First-principles data

At the r2SCAN0 level, triclinic Sr₈Zr₇RuO₂₄ (strontium zirconium ruthenium oxide) [P-1, triclinic] shows an enthalpy of formation of -3.45 eV per atom. At the r2SCAN+U level, tetragonal V₂WO₆ (vanadium tungsten oxide) [P4₂/mnm, tetragonal] shows an enthalpy of formation of -2.42 eV per atom. At the PBEsol level, orthorhombic KPbVO₄ (potassium lead vanadium oxide) [Pnma, orthorhombic] shows an enthalpy of formation of -2.07 eV per atom. According to r2SCAN, cubic Zr₆Ni₁₆Ge₇ (zirconium nickel germanide) [Fm-3m, cubic] has an enthalpy of formation of -0.60 eV per atom. At the r2SCAN level, hexagonal HfMn₆GaGe₅ (hafnium manganese gallium germanide) [P-6m2, hexagonal] shows an enthalpy of formation of -0.25 eV per atom. At the vdW-DF3-opt2 level, Y2I3 [C2/m] shows an enthalpy of formation of -1.14 eV per atom. According to r2SCAN, monoclinic MnNb₃O₆ (manganese niobium oxide) [C2/m, monoclinic] has an enthalpy of formation of -2.52 eV per atom. According to PBE0, magnesium oxide has an enthalpy of formation of -2.81 eV per atom. As measured, MgO (Fm-3m) has a formation enthalpy of -601.6 kJ/mol (298 K, microcrystal).